Calculated properties

[r2SCAN + Kubo-Greenwood on PBEsol geometries] zirconium nitride ZrN (No. 225), randomly distributed Si_Zr substitutional defects, 12.0 defects per 100 lattice sites, i.e. 24% of the Zr sublattice, static lattice, directionally averaged (remark: not checked against measurements; the lattice partly rebuilt itself on relaxing): residual resistivity = 173 μΩ cm, residual resistivity per defect concentration = 14 μΩ cm per % of sites
[LDA + Kubo-Greenwood on PBEsol geometries] CoSi2 (Fm-3m), randomly placed interstitial H atoms, 2.9 per 100 lattice sites, atoms at rest, averaged over directions (remark: not checked against measurements; the extrapolation to zero broadening is over 20% unsure): residual resistivity = 4.2 μΩ cm, residual resistivity per defect concentration = 1.4 μΩ cm per % of sites